{"compound": "monoclinic ZrO2", "system": "Si substituting for Zr neighboring the O vacancy, most stable configuration of each charge state", "method": "HSE", "remark": "not checked against measurements", "relaxation volume (charge -1, Fermi level at the valence band top) [Å³]": 2.6, "relaxation volume (charge -1, Fermi level at the conduction band bottom) [Å³]": 3.2}
{"compound": "5-atom Ir nanocluster on adsorbate-free beta-Si3N4(0001)", "system": "adsorption only, no surface reaction", "method": "rev-vdW-DF2", "remark": "the same calculation in r2SCAN+rVV10 missed its lab check; the surface is metastable, as it has a lower form; the flat form isn't level", "energy of the heaped or upright form less the flat-lying form [eV]": 0.14}
{"compound": "amorphous SiO2 surface at a coverage of 4.1 Si-CH3 groups per nm²", "system": "surface Si atom (bonded to 3 O, and to C of the adsorbate; 1.9 Å below the adsorbate-free surface's top heavy atom) beside reacted C2H4 (turned into C3H7 (with CH3 from the slab, on Si)), surface concentration Γ = 0.69 nm⁻²", "method": "PBEsol ΔSCF on r²SCAN+rVV10 geometries", "remark": "its lab check passed, but had no case like this; one small patch, and a learned potential made the glass; other products may be lower", "core-level Si 2p3/2 binding energy (from the vacuum level of the adsorbate-free surface, calibrated to one measured line) [eV]": 107.16, "core-level Si 2p3/2 binding-energy shift (relative to the substrate's own line) [eV]": -0.67}
{"compound": "the aqueous equilibrium [Zn(H3SiO4)(H2O)5]⁺ + H3SiO4⁻ ⇌ [Zn(H3SiO4)2(H2O)3] + 2 H2O", "system": "ligand, in any protonation state: silicate", "method": "LC-ωPBE-D3(BJ)/SMD//B3LYP-D4 with no outer waters", "remark": "the same calculation in ωB97M-V/SMD missed its lab check; the method's mean absolute error on like measurements is 8.8 log units", "log10 of the binding constant at 25 °C": 10.4}
{"compound": "CuAl (1 1 0) surface", "space_group": "C2/m", "system": "outer planes as cut: Al/Al/Al/Cu at depths of 0.0/0.5/0.9/1.4 Å, axes: 12.1 × 4.1 × 6.9 Å", "method": "RPBE//rev-vdW-DF2", "remark": "not checked against measurements; the surface reconstructs far from this termination", "surface energy (at mid-range chemical potentials) [J/m²]": 1.16}
{"compound": "3C-SiC", "space_group": "F-43m", "system": "Cd on C's site, charge +1, 3 unpaired electrons", "method": "GGA-PBEsol", "remark": "its small supercell probably lowers the symmetry; from a small supercell, whose images affect the defect strongly", "distance from Cd to Si (the 3 nearest Si) [Å]": 2.31, "stretching force constant between Cd and Si (the 3 nearest Si) [eV/Å²]": 11.4, "distance from Cd to Si (the 4th nearest Si) [Å]": 2.32, "stretching force constant between Cd and Si (the 4th nearest Si) [eV/Å²]": 10.6}
{"compound": "gas-phase dissociative electron attachment e⁻ + Ru(MeCp)(NH2) → Ru(NH2) + MeCp⁻", "method": "B2GP-PLYP-D3(BJ)//ωB97X-D3(BJ)", "remark": "not checked against measurements", "thermochemical threshold energy at 0 K [eV]": 3.18}
{"compound": "Ta(110) under 3% of biaxial compression", "method": "RPBE", "work function [eV]": 4.76}
{"compound": "cubic Y2O3", "space_group": "Ia-3", "system": "interstitial Au", "method": "r²SCAN", "remark": "the guest may have taken a host atom's site", "Bader charge of the Au atom (defect charge -1) [e]": -0.72}
{"compound": "nitrogen substituting for oxygen in amorphous indium gallium oxide with In:Ga = 3:1", "system": "average over sites", "method": "HISS", "remark": "a learned potential made the glass; not checked against measurements, and a related check on crystals missed; a single hole may be bound too weakly", "transition level below conduction band (+1/0) [eV]": 0.81, "transition level below conduction band (0/-1) [eV]": 0.95, "transition level above valence band (+1/0) [eV]": 2.41, "transition level above valence band (0/-1) [eV]": 2.27}
{"compound": "pristine (010) facet of Pnma NiSi (smallest lattice constant b)", "system": "F atom (bonded to Mo; 4.3 Å above the adsorbate-free surface's top heavy atom; one of 2 alike) of intact adsorbed MoF6, surface concentration Γ = 0.89 nm⁻²", "method": "r²SCAN ΔSCF on r²SCAN+rVV10 geometries", "remark": "its lab check passed, but had no case like this; the thin slab distorts; the surface is metastable, as it has a lower form; partly dissociated, with a bond stretched by over 18%; at best metastable, as a reacted form is lower; a charge-transfer final state, so the main line may lie higher", "core-level F 1s binding energy (from the Fermi level, calibrated to one measured line) [eV]": 683.84}
{"compound": "scandium-doped ZrO2 in the polar Pca2_1 phase, Sc on 6.25% of cation sites with compensating V_O on 1.56% of O sites", "system": "(001) film, 0% epitaxial strain, one Zr30Sc2O63 SQS supercell", "method": "r²SCAN+rVV10", "effective coordination number of Sc": 6.2, "mean bond length of Sc [Å]": 2.139, "effective coordination number of Zr": 6.7, "mean bond length of Zr [Å]": 2.143, "effective coordination number of O": 3.4, "mean bond length of O [Å]": 2.142}
{"compound": "bare cubic TaN(100), distorted", "system": "surface N atom (bonded to 4 Ta, and to C of the adsorbate; 0.3 Å above the adsorbate-free surface's top heavy atom) beside intact adsorbed HCOOH, coverage 0.65 per nm²", "method": "r²SCAN on r²SCAN+rVV10 geometries", "remark": "the thin slab distorts; the surface is metastable, as it has a lower form; at best metastable, as a reacted form is lower", "Bader charge of N (ground state) [e]": -1.47, "Bader charge of N (with the core hole, counting its charge) [e]": -1.31}
{"compound": "InGaZnO4 (amorphous, low density, 5.24 g/cm³)", "system": "H atom (neighbours Ga at 1.70 Å (which has 3 O), Ga at 1.78 Å (3 O); nearest O at 2.74 and 2.77 Å) at an O vacancy holding one H (charge +1; as H on metal; the missing O was bonded to 2 Ga and 2 Zn; nearest metals Ga at 1.8 Å, Ga at 1.9 Å, Zn at 2.6 Å, Zn at 3.3 Å and Zn at 3.6 Å)", "method": "HSE06 on r²SCAN geometries", "remark": "such values missed their lab check, which had only other elements; a learned potential made the glass", "quadrupole coupling C_Q of ²H [MHz]": 0.077, "field-gradient asymmetry η": 0.16}
{"compound": "isolated neutral Sr–Zr atom pair", "system": "lowest electronic state found, relative to the separated-atom limit", "method": "scalar-relativistic Hartree-Fock", "remark": "not checked against measurements", "interaction energy (1.3 Å apart) [eV]": 65.96, "interaction energy (1.4 Å apart) [eV]": 45.64, "interaction energy (1.5 Å apart) [eV]": 31.92, "interaction energy (1.6 Å apart) [eV]": 22.51, "interaction energy (1.8 Å apart) [eV]": 11.46, "interaction energy (2 Å apart) [eV]": 6.028}
{"compound": "gas-phase reaction SiH2(NCMe) → SiH2 + MeCN", "system": "NCMe: acetonitrile", "method": "PBE0-D3(BJ)", "Si-N distance to the leaving ligand in the reactant [Å]": 1.882, "total Wiberg-Mayer bond order to the leaving ligand": 0.70, "relaxed force constant of the bond that breaks [N/m]": 138, "Bader charge on the leaving ligand in the reactant [e]": -0.16, "electronic dissociation energy to unrelaxed fragments [kJ/mol]": 120}